compound; space group; functional; onset of direct absorption at 1 per μm [eV]; computed onset above band gap [eV]; onset of direct absorption at 10 per μm [eV]; direct absorption at 589 nm [per μm]; efficiency of an ideal solar cell 0.5 μm thick by direct absorption [%]
monoclinic Tl3Co2F7; No. 5; r2SCAN+U+rVV10 shifted to the HSE06 gap; 4.58; 0.28; 5.04; 0.00; 0.0